Calculated properties

GGA-PBEsol run on MgCdSSe (Pm), (010) surface, 14.6 Å film finished: ionization energy = 6.10 eV
GGA-PBEsol run on tetragonal W2Cr (001) surface (No. 139), 13.7 Å film finished: calculated bandgap = 0.00 eV
HSE run on cubic TaV2Ru (110) surface (No. 216), 4.3 Å film finished: work function = 4.48 eV
r2SCAN+D3(BJ)-ATM run on SrTa2O6 (P-31m), (11-20) surface, 7.9 Å film finished: ionization energy = 7.84 eV
GGA-PBEsol run on rhombohedral Cr2GaC (No. 166), neutral antisite Ga on the Cr sublattice, 28-atom cell finished: N(E) within ~0.4 eV of E_F = 0.868 states/eV per atom, spin polarization around the Fermi energy = 2.06 %, total spin moment m_s of the cell = 7.598 μB, largest on-site spin moment = 0.831 μB
LDA run on tetragonal La2YSn (No. 123), Sn-site Pb, 12.5% Pb finished: N(E) within ~0.4 eV of E_F = 1.175 states/eV per atom
r2SCAN+rVV10 run on trigonal SiC (No. 156), Si-site Cu (site 5 of 5), 1 in 35 finished: calculated widest band gap in the vicinity of the Fermi level = 1.179 eV, calculated E_LUMO − E_HOMO = 0.466 eV; vs observed: undoped SiC (4H, P63mc): band gap 3.23 eV (300 K)
rev-vdW-DF2 run on ScTeCl (Pmmn) finished: calculated bandgap = 0.30 eV
GGA-PBEsol run on Mg2CdZn5O8 (P3m1), neutral Cd-on-Mg antisite (site 2 of 2), 48-atom cell, from the pure elements finished: E_form = 3.45 eV
PET-OMat-S (machine-learned potential) run on InSb-IV (No. 63), In-site Co (site 1 of 2), 1 in 12 finished: energy of substitution = 1.02 eV
r²SCAN run on Zr6MnSi2 (P31m) finished: N(E) within ~0.4 eV of E_F = 1.017 states/eV per atom
LDA run on tetragonal Ti2MoCu (110) surface (No. 123), 8.9 Å film finished: work function = 4.27 eV
PBEsol+DMFT run on tetragonal TiIr2Ga (No. 139) finished: max. long-lived d moment (PM state) = 0.000 μB, maximum equal-time d-shell moment = 1.504 μB, quasiparticle mass enhancement = 1.041
HSE run on orthorhombic HgZn2S3 (100) surface (No. 44), 7.8 Å film finished: calculated bandgap = 2.72 eV
HISS run on tetragonal SrMg2Rh2 (100) surface (No. 127), 3.9 Å film finished: N(E) within ~0.2 eV of E_F = 0.268 states/eV per atom
MACE-MPA-0 (machine-learned potential) run on monoclinic La2AgP2O (No. 12) finished: lowest optical phonon frequency at Γ (imaginary shown as negative) = 40.61 cm⁻¹
r²SCAN run on monoclinic Fe3Pt4Ni2 (No. 12) finished: average distance from Pt to its 12 nearest neighbors = 2.673 Å
MS-PBEl run on InSbSTe2 (Pm) finished: calculated direct gap E_g,dir = 0.608 eV
HSE run on MgCu2Se2, (11-20)-oriented slab, about 8 Å thick (on the ordered crystal's own axes), with Te for the outermost Se finished: calculated direct gap E_g,dir = 1.520 eV
GGA-PBEsol run on tetragonal GdMnSi (No. 129), neutral vacant Si site, 24-atom cell, from the pure elements finished: E_form = 3.83 eV
r²SCAN run on tetragonal GaSnBi (100) surface (No. 107), 12.0 Å film finished: mean distance to the closest neighbouring atom = 2.961 Å, slab thickness between the outermost nuclei = 10.24 Å, separation of the closest pair of atoms = 2.749 Å
SevenNet-0 (machine-learned potential) run on BaCuSbTe3 (P21/m) finished: bulk elastic modulus = 30 GPa
r2SCAN+rVV10 run on phi-AgIn2 (I4/mcm), Ga substituting for Ag, 1 in 8 finished: energy of substitution = 0.19 eV
rev-vdW-DF2 run on tetragonal Ca2MgRh4As3 (No. 115), As-site P (4-fold site), 1 in 12 finished: N(E) within ~0.4 eV of E_F = 0.441 states/eV per atom